We ran scalar-relativistic Hartree-Fock on an isolated neutral He–Sc atom pair (most stable electronic state found, E = 0 for the dissociated atoms) (remark: not checked against measurements) and found that its energy relative to the separated atoms at R = 0.05 Å is 8564.8 eV, its energy relative to the separated atoms at R = 0.07 Å is 5460.6 eV, its energy relative to the separated atoms at R = 0.1 Å is 3254.4 eV, its energy relative to the separated atoms at R = 0.125 Å is 2304.8 eV, its energy relative to the separated atoms at R = 0.15 Å is 1720.9 eV and its energy relative to the separated atoms at R = 0.2 Å is 1060.7 eV.

When vanadium (V, which isn't a vacancy) on Ga's site in ZnInGaO4 [R3m] is calculated with DD-RSH-CAM (remark: this method missed its lab check on levels), the PL band width W(300 K) for hole capture by the 0 state is 0.78 eV.

When an isolated neutral Mg–P atom pair (most stable electronic state found, E = 0 for the dissociated atoms) is calculated with scalar-relativistic CCSD(T) (remark: not checked against measurements; less sure, as one determinant describes the pair poorly), the energy relative to the separated atoms at R = 2 Å is 0.553 eV and the energy relative to the separated atoms at R = 2.2 Å is -0.063 eV.

We ran B3LYP-D4/C-PCM with no outer waters on [MoO$_2$(O$_2$)$_2$]2- in aqueous media (roughly pentagonal pyramidal, singlet, ligand bound by 4 O; ligand, in any protonation state: peroxide) and found that its shortest Mo–O_lig distance is 1.945 Å, its longest bond length from Mo to the ligand's O is 2.067 Å and its Mo–O(oxo) bond distance is 1.741 Å.

We ran r2SCAN + Boltzmann transport with a constant relaxation time on Li5Sn2 [R-3m] (r2SCAN structure) (remark: this method missed its lab check on Hall coefficients for a constant mean free path) and found that its 295 K ordinary Hall coeff. (low field, B along a, − for electrons, + for holes) is 4.11 ×10⁻¹⁰ m³/C, its ordinary part of the weak-field Hall coefficient at 295 K for H//c (R$_H$ < 0 if electron-like) is 3.53 ×10⁻¹⁰ m³/C and its ordinary Hall effect (OHE) coefficient averaged over orientations at 295 K (weak field, negative for electrons) is 3.92 ×10⁻¹⁰ m³/C.

We ran CCSD(T) with measured sublimation enthalpies and rev-vdW-DF2's formation energy of the solid on the reaction TiCl4(g) + 4 SiH2Cl2(g) → TiSi2(s) + 2 SiCl2(g) + 8 HCl(g) and found that its ΔH$_r$ at 298 K is 8.19 eV.

When SrNiSn$_3$ [I4mm, No. 107] (structure optimized with r2SCAN) is calculated with PBEsol + Boltzmann transport with a constant relaxation time (remark: the same calculation in r2SCAN missed its lab check on Hall coefficients for a constant mean free path; a component's sign depends on the scattering that is assumed), the 295 K ordinary Hall coeff. (low field, B along a, − for electrons, + for holes) is 3.98 ×10⁻¹⁰ m³/C, the ordinary part of the weak-field Hall coefficient at 295 K for H//c (R$_H$ < 0 if electron-like) is 4.89 ×10⁻¹⁰ m³/C and the ordinary Hall effect (OHE) coefficient averaged over orientations at 295 K (weak field, negative for electrons) is 4.29 ×10⁻¹⁰ m³/C.

When the gas-phase dissociative electron attachment e⁻ + Hf(NH2)3 → Hf(NH2)2⁻ + NH2 is calculated with PBE0-D3(BJ)//ωB97X-D3(BJ) (remark: not checked against measurements), the minimum energy thermochemically required for the reaction at 0 K is 4.18 eV.

We ran RPBE ΔSCF on r2SCAN+rVV10 geometries on an N atom (bonded to H, C and N; donating an H bond to N) of intact adsorbed 1,2,4-triazole on clean (100) surface of TiN (areal coverage of 0.86 per square nanometer) (remark: its lab check passed, but had no case like this) and found that its binding energy of the N 1s photoemission line (zero at the Fermi level, calibrated using one measured line) is 401.67 eV and its N 1s chemical shift referenced to the substrate's own N 1s line is 4.46 eV.

We ran CCSD(T)//PBE0-D3(BJ) on the gas-phase reaction SiCl3OC(CH3)(CHC(CH3)(O)) → CH3CCC(CH3)O + SiCl3OH (remark: not checked against measurements) and found that its Δ$_r$H(298 K) is 124.3 kJ mol⁻¹.

When the gas-phase reaction NiBr2 + SiH4 → NiHBr + SiH3Br is calculated with CCSD(T)//PBE0-D3(BJ) (remark: not checked against measurements; the program warned about an electronic state), the ΔH$_{rxn}$ at 298 K is 64.1 kJ mol⁻¹.

When the reaction H* + H* → H2(g) (recombinative desorption) at neighbouring atoms of two dimers in one row (Si-H and Si-H) on hydrogen-terminated Si(001)-2×1 surface with one gallium atom just beneath the reaction site (periodic surface cell, 2.36 nm²) is calculated with r2SCAN+rVV10, the TS distance between the two H atoms that become bonded is 0.92 Å, the R(Si-H) in the transition-state geometry, shorter of the two bonds broken is 1.94 Å, the TS bond length of the longer of the two Si–H bonds that are cleaved is 1.95 Å and the lower bound on the imaginary vibrational wavenumber of the transition state is 908 cm⁻¹.

When an O atom (bonded to 2 In and 1 Ga; 2.64 Å from the defect) at an O vacancy (charge 0; the missing O was bonded to 3 In and 1 Zn; nearest metals In at 1.8 Å, In at 2.0 Å, Zn at 2.1 Å, In at 2.6 Å and Ga at 3.3 Å) in amorphous In-Ga-Zn oxide (In:Ga:Zn = 2:1:1) is calculated with LAK on r2SCAN geometries (remark: such values missed their lab check; a learned potential made the glass), the NQCC C_Q for ¹⁷O is 6.18 MHz.

When Co impurity in TiC [Fm$\bar{3}$m, No. 225] (chemical potentials bounded by the elemental phases or spontaneous vacancy formation, competing compounds not considered) is calculated with r²SCAN (remark: not checked against measurements), the activation energy for interstitial diffusion at equilibrium under Ti-rich conditions, referenced to the most stable site is 3.50 eV and the activation energy for interstitial diffusion at equilibrium under C-rich conditions, referenced to the most stable site is 4.30 eV.

When the decomposition of surface-bound SiHF$_2$ to surface-bound SiHF and fluorine adatom on W(110) is calculated with optB88-vdW//rev-vdW-DF2 (remark: the same calculation in rev-vdW-DF2 missed its lab check), the forward barrier E$_a$,fwd, referenced to the adsorbed reactant is 0.31 eV.

When the reaction MoO2Cl2 → MoO2Cl2* (between the inhibitors) at a full inhibitor layer of ethanethiol (bound by EtSH → C2H5S* + ½ H2; 5.9 per nm²), less one molecule per cell, on bare Mo(110) surface (simulation cell cross-section 1.54 nm²) is calculated with r2SCAN+rVV10 (remark: not checked against measurements; the top may be a constrained point on the way into the layer), the apparent barrier (transition state vs. separated reactants) is -1.24 eV.

When a substitutional Al impurity at the Zr site (AlZr) in monoclinic ZrO$_2$ (q = -1, defect density 1×10²⁰ cm⁻³, without phonon-carrier scattering, orientational average) is calculated with HSE06 (partly with r2SCAN force constants) + T-matrix and Boltzmann transport (remark: the same calculation in r2SCAN missed its lab check on dopants that give free carriers; the defect's scattering is probably a little low; the host's anharmonic force constants fit less well than usual), the LTC at 300 K with the defect modelled solely by changes in interatomic force constants is 9.16 W/m-K.

We ran CCSD(T)//ωB97X-D3(BJ) on gaseous Te(NH2) (name: amidotellurium) (remark: not checked against measurements) and found that its vertical ionization energy is 8.18 eV, its vertical electron affinity is 1.22 eV, its adiabatic EA is 1.61 eV and its vertical photodetachment energy of the anion is 1.68 eV.

We ran PBEsol ΔSCF on r2SCAN geometries on an O atom (bonded to 3 Hf at 1.99 to 2.15 Å; 2.6 Å from the defect's centre; 4.1 Å into the monoclinic HfO2(010) from the electrode's outer plane) at interstitial N (2.1 Å into the monoclinic HfO2(010) from the electrode's outer plane) in a stack of m-phase HfO$_2$(010) film between TiN(001) contacts (remark: atoms' shifts narrowly missed their lab check; one small model of the interface; the stack has a lower, rebuilt form; includes a wider rearrangement of the stack; atoms move off their sites; the shift's zero is unsure by a few tenths of an eV) and found that its ΔBE(O 1s) vs. the defect-free m-HfO$_2$(010) mean at 3–5.5 Å from the metal is -0.40 eV, its initial-state part of the O 1s XPS chemical shift, measured from the mean line position 3–5.5 Å away from the metal in (010)-oriented monoclinic HfO$_2$ with the defect absent is -0.29 eV and its final-state part of the O 1s CLS vs. the mean line in pristine m-HfO$_2$(010) at 3–5.5 Å from the metal is -0.11 eV.

We ran r2SCAN+rVV10 on HfO$_2$ (polar orthorhombic, No. 29) doped with Nb on 6.25% of cation sites and N on 3.12% of anion sites (zero stress, single Hf$_{30}$Nb$_2$O$_{62}$N$_2$ SQS, homogeneous polarization switching via Pbcm, O ions crossing the cation planes) (remark: not checked against measurements) and found that its energy barrier to polarisation reversal, ΔE$_b$ is 162.4 meV per formula unit, its energy offset of the reversed-polarization state from the starting state, without dopant migration is 6.7 meV per formula unit and its spontaneous polarization P$_s$ (half the switched charge along c) is 67.6 μC/cm².

We ran HISS on interstitial H near the interface of nitrided SiO2 on 4H-SiC(11-20) (d = 3.8 Å from interface 2 into a-SiO$_2$, bonding: 1 N (q = +1), 1 Si (q = -1)) (remark: one site in one model; its depth differs with its charge; the same calculation in HSE06 missed its lab check) and found that its effective correlation energy U for defect charge q = 0 is -2.73 eV.

When the band of the bend of SiH bonded to three Si (4 modes per cell) at the reacting site after the step Cl* + H* → HCl(g) (with one atom from each of two neighbouring top atoms that aren't dimerised (SiH-Cl and SiH-H); each site atom also has an outer H) on Si(001)-(2×1) surface terminated with hydrogen except at the reaction site (supercell cross-section 2.4 nm²) is calculated with rev-vdW-DF2 (remark: not checked against measurements; the product may have lower forms), the IR intensity per cell with the field normal to the surface is 0.5 km/mol.

When the mean line of the regular Ga atoms inside the Al0.25Ga0.75N in a stack of Al$_{0.25}$Ga$_{0.75}$N/Si$_3$N$_4$ heterostructure formed on the polar surfaces of Al$_{0.25}$Ga$_{0.75}$N is calculated with r2SCAN ΔSCF on HSE06 geometries (remark: one small model of the interface), the solid-minus-gas difference in gallium 2p binding energy, taken from the top of the Al$_{0.25}$Ga$_{0.75}$N valence band for the solid and from the vacuum level for GaCl$_3$ gas is -10.68 eV.

When the reaction SiH3* → SiH2* + H* on Si-terminated Mo3Si(110) is calculated with rev-vdW-DF2 (remark: this method missed its lab check), the forward barrier E$_a$,fwd, referenced to the adsorbed reactant is 0.10 eV.